When the etch step (*O)SiF3 + HF(g) → *OH + SiF4(g) (HF breaking the last Si-O back bond, with a neighbouring group of the surface as the proton's relay; once the site has reacted with 2 HF) on amorphous SiO2 with 4.1 OH per nm² (at a site where one Si atom starts bonded to F at 1.56, F at 1.57, F at 1.57, O at 1.60 Å, 1.45 nm² cell) is calculated with RPBE//r2SCAN+rVV10 (remark: not checked against measurements; one patch of a glass that a learned potential made; one site of one small amorphous model; the surface is metastable, as it has a lower form), the adsorption energy before reaction (negative if bound) is -0.23 eV, the reaction energy from the separated reactants to the separated products is -0.48 eV, the energy of the adsorbed products relative to the separated reactants, before desorption is -0.23 eV and the reaction energy of the product desorption step is -0.25 eV.
When the etch step (*Si)(*SiH)2SiH + NH3(g) → (*SiH)2SiH(NH2) + *SiH (NH3 breaking the Si-Si back bond) on Si(110) surface with each topmost Si atom bonded to one H atom (1.25 nm² cell) is calculated with rev-vdW-DF2//r2SCAN+rVV10 (remark: not checked against measurements), the reactant adsorption energy (negative if bound) is -0.14 eV, the reaction energy ΔEr (product relative to isolated reactants) is 0.22 eV and the relative energy of the product at the best site found (separated reactants as zero) is 0.18 eV.